First-principles data

r2SCAN+rVV10 gives a surface Hf atom (bonded to 6 O, and to O of the adsorbate; 1.3 Å below the adsorbate-free surface's top heavy atom) beside intact adsorbed MeOH on bare monoclinic HfO2(-111) (coverage 0.76 per nm²) a shortest Hf–O bond length of 2.09 Å, a d_max(Hf–O) of 2.21 Å and a Hf–O bond length to the adsorbate of 2.22 Å.